Computed values

Al3N2P (I-4m2, tetragonal); HISS; theoretical electronic band gap: 1.4 eV
Mg2Sn2GeO8 (C2, monoclinic); sX-LDA; theoretical direct gap Eg,dir: 4.321 eV